Calculated properties

Compound & Space group & Functional & Remark & Result \\
\hline
trigonal AlGa7As8 & P3m1 & PET-OMAD-S (machine-learned potential) & - & cell volume per atom 23 Å3/atom \\
InGaTe2 & P-6m2 & MACE-MPA-0+D3(BJ) (machine-learned potential) & without LO-TO splitting & top zone-centre optical mode 240 1/cm \\